## calcium–selenium neutral-atom pair in isolation, minimum-energy electronic state among those found
scalar-relativistic r²SCAN results
highest occupied orbital eigenvalue ε_H at 0.25 Å: -5.88 eV
highest occupied orbital eigenvalue ε_H at 0.3 Å: -5.22 eV
highest occupied orbital eigenvalue ε_H at 0.35 Å: -5.14 eV
highest occupied orbital eigenvalue ε_H at 0.4 Å: -5.29 eV
highest occupied orbital eigenvalue ε_H at 0.45 Å: -4.52 eV
highest occupied orbital eigenvalue ε_H at 0.5 Å: -3.95 eV